Calculated properties

We ran HSE06 on ordered W0.5Mo0.5PN in Pmc2_1, No. 26 and found that its theoretical band gap is 1.58 eV.